Simulation summary

α-GeSe in Pnma, Nb at the Ge position | DFT-HSE06 | shortest Nb–Se bond length, q = +2: 2.63 angstrom | off-center distance of the Nb dopant, charge state +2: 0.57 angstrom | shortest Nb–Se bond length, q = +1: 2.62 angstrom | off-center distance of the Nb dopant, charge state +1: 0.57 angstrom | shortest Nb–Se bond length, q = 0: 2.63 angstrom | off-center distance of the Nb dopant, charge state 0: 0.83 angstrom